Calculated properties

We ran DFT-HSE06 on Cd replacing Mg in B1 magnesium monoxide (charge +1, spin 1/2, about D2h symmetry, nucleus: Mg with 6 O at 2.05 to 2.12 Å, 2.12 Å from the atom with the most spin, mean of 2 alike) (remark: the isotropic part lacks core polarization) and found that its principal value of A(²⁵Mg) with the lowest magnitude is 0.10 MHz, its principal value of A(²⁵Mg) with the second-largest magnitude is 1.31 MHz and its largest-magnitude ²⁵Mg A-tensor eigenvalue is 1.32 MHz.